hexagonal Pd6TaTi (20-21) in P63/mmc, no. 194 / r²SCAN / surface energy: 1.96 J/m²
tetragonal Cu2LiSe4Ta (001) in P-42m, no. 111 / r²SCAN (remark: may be polar) / surface energy: 0.51 J/m²
rhombohedral Ga2Ir5Sr2 (01-15) in R-3m, no. 166 / r²SCAN / surface energy: 1.57 J/m²
orthorhombic CaGe2O5 (100) / r²SCAN / surface energy: 1.18 J/m²
cubic H6Ra2Ru (331) in Fm-3m, no. 225 / r²SCAN+rVV10 / surface energy: 0.65 J/m²
trigonal InRh12Sb10Se13 (20-21) in P3, no. 143 / r²SCAN+rVV10 / surface energy: 1.37 J/m²
monoclinic Ba12PdS28Zn11Zr2 (001) in Cm, no. 8 / r²SCAN / surface energy: 0.49 J/m²
Be9Zn3As4Te6 in C222, (051) surface / r²SCAN / surface energy: 0.48 J/m²
monoclinic Na7O6P (021) in Cm, no. 8 / GGA-PBEsol / surface energy: 0.48 J/m²
orthorhombic Gd7HfO32SiV7 (110) in Fmm2, no. 42 / r²SCAN / surface energy: 0.68 J/m²
Hf5NbC6 in C2/m, (131) surface / r²SCAN / surface energy: 1.77 J/m²
tetragonal Ga2Li2S4SiTe2 (001) in I-42d, no. 122 / r²SCAN / surface energy: 0.48 J/m²
orthorhombic rhodium phosphate (210) in Pnma, no. 62 / r²SCAN (remark: may be polar) / surface energy: 1.34 J/m²
NaNi2GaO6 in Pmm2, (010) surface, no spin / r²SCAN+U+rVV10 (remark: may be polar) / surface energy: 0.45 J/m²
trigonal barium nickel tantalate (0001) in P-3m1, no. 164 / r²SCAN+U / surface energy: 1.11 J/m²
tetragonal LaPd3Si (101) in P4/nmm, no. 129 / r²SCAN / surface energy: 1.34 J/m²
byströmite (magnesium antimonate), (201)-oriented surface / r²SCAN / surface energy: 1.57 J/m²
trigonal CuErO4Zn2 (11-20) in P-3m1, no. 164 / r²SCAN / surface energy: 1.09 J/m²
rhombohedral Ac2Pd6Si (20-25) in R-3m, no. 166 / r²SCAN / surface energy: 1.13 J/m²
Cs2CrO4 in C2/m, (201) surface, no spin / r²SCAN+U / surface energy: 0.16 J/m²
cubic calcium pyroniobate (111) in Fd-3m, no. 227 / r²SCAN (remark: may be polar) / surface energy: 1.86 J/m²
cubic PtSiZr (111) in F-43m, no. 216 / r²SCAN / surface energy: 1.89 J/m²
Nd5NSe4 in C2/m, (31-2) surface / r²SCAN / surface energy: 0.63 J/m²
GdO in R-3m, (10-11) surface / r²SCAN+rVV10 (remark: may be polar) / surface energy: 1.15 J/m²
LaAuSn in F-43m, (110) surface / r²SCAN / surface energy: 1.13 J/m²
tetragonal CoPdPt2 (212) in P4/mmm, no. 123 / r²SCAN / surface energy: 1.90 J/m²
rhombohedral Al2OSi (10-11) in R-3m, no. 166 / r²SCAN (remark: perhaps lowered by a distortion) / surface energy: 0.40 J/m²
CdZnTeSe in R3m, (01-18) surface / r²SCAN+rVV10 / surface energy: 0.46 J/m²
CaScGaSiO6 in P21/c, (011) surface / r²SCAN / surface energy: 1.30 J/m²
orthorhombic Mn2N9Ni2Th5 (001) in Immm, no. 71 / r²SCAN+rVV10 / surface energy: 1.58 J/m²
hexagonal MoTe (52-70) in P63/m, no. 176 / r²SCAN / surface energy: 0.01 J/m²
rhombohedral O12Ru3Sr4 (0001) in R-3, no. 148 / r²SCAN / surface energy: 0.61 J/m²